Simulation summary

We ran HSE06+D3(BJ) on B5H9 [I4mm, No. 107] and found that its calculated band gap is 6.62 eV.
We ran PBE0 on Cd5SSeTe3 [Cm, No. 8] ((001) plane strained biaxially by +1.5%) and found that its calculated band gap is 1.83 eV.
We ran evGW0@PBEsol on SnGaCuSe4 [I-4, No. 82] and found that its calculated band gap is 1.40 eV. Experimentally, SnGaCuSe4 (tetragonal) has a band gap of 1.42 eV.
When W3TaSe8 [P-6m2, No. 187] ((0001) plane strained biaxially by -0.8%) is calculated with rev-vdW-DF2, the calculated band gap is 0.00 eV.
We ran DFT (LDA) on Bi2SbS4 [Imma, No. 74] (remark: doubtful: it relaxed to a cell whose proportions differ from the given one's by over 8%) and found that its calculated band gap is 0.00 eV.
We ran CAM-B3LYP on C6H4INO [P21, No. 4] and found that its calculated band gap is 5.56 eV.
When Al3Cu8CoTi4 [P4/mmm, No. 123] (at p = 16 GPa) is calculated with MS-B86bl, the calculated band gap is 0.00 eV.
When Tl2O6BrCl [R3m, No. 160] is calculated with DFT (PBEsol), the calculated band gap is 3.94 eV.
We ran DFT (PBEsol) on Cu5MoNb6 [Immm, No. 71] and found that its calculated band gap is 0.00 eV.
When Al4AuNi2 [R-3m, No. 166] (keeping the Ni2CuAl4 lattice) is calculated with r²SCAN+rVV10, the calculated band gap is 0.00 eV.
When Re2W2S5Te3 [P3m1, No. 156] is calculated with WC, the calculated band gap is 0.00 eV.
When InFeY [C2/m, No. 12] is calculated with DFT (LDA), the calculated band gap is 0.00 eV.
When C7H16F3NO3S [P-1, No. 2] (at p = 2 GPa) is calculated with r²SCAN+D3(BJ), the calculated band gap is 7.05 eV.
We ran r²SCAN-L on Sn4TeS7 [P3m1] (-1.5% biaxial strain in the (0001) plane) and found that its calculated band gap is 0.92 eV.
We ran rSCAN on Ag2Au7 [P-31m, No. 162] and found that its calculated band gap is 0.00 eV.
When Zn6AuCuIr4 [C2/m, No. 12] (atomic ordering with C2/m symmetry) is calculated with hybrid DFT (HSE06), the calculated band gap is 0.00 eV.
When PtCo4Mn [P2/m, No. 10] (+4.5% [100] uniaxial strain) is calculated with TM, the calculated band gap is 0.00 eV.
We ran hybrid DFT (HSE06) on tetragonal ZrO2 (sheared by +0.75% between the [001] and [110] axes) and found that its calculated band gap is 5.74 eV. In experiments on unstrained ZrO2 (tetragonal, P42/nmc), the band gap is 5.8 eV.
We ran DFT (LDA) on C14H10N4O4 [P-1] (at 1 GPa) and found that its calculated band gap is 2.29 eV.
We ran DFT (r2SCAN) on Hf2Zr2Al3 [P6/mmm] and found that its calculated band gap is 0.00 eV.
When Ca2NiO4 [I4/mmm] (no spin) is calculated with hybrid DFT (HSE06), the calculated band gap is 0.00 eV.
We ran hybrid DFT (HSE06) on Co5W4Nb [P4/mmm, No. 123] and found that its calculated band gap is 0.00 eV.
We ran hybrid DFT (HSE06) on Nb2AuCuAg4Te8 [I-4m2, No. 119] (at p = 4.5 GPa) and found that its calculated band gap is 1.53 eV.
When CuFe [P4/mmm, No. 123] is calculated with hybrid DFT (HSE06), the calculated band gap is 0.00 eV.